First-principles data

Crystal  Symmetry  Case  Functional  Total energy with respect to the R3m configuration with 40% unlike-atom pairs [meV per atom]
MgCd2ZnTe4 (magnesium cadmium zinc telluride)  R3m  R3m-ordered, unlike-pair fraction 30%  HSE  0.728
BaLa2N2O2Sr  R3m  R3m-ordered, unlike-pair fraction 30%  r²SCAN  52.64